[RPA@r²SCAN] ordered Al0.5In0.5N [P-4m2, #115]: ΔE_mix vs. F-43m AlN and F-43m InN = 59.75 meV per atom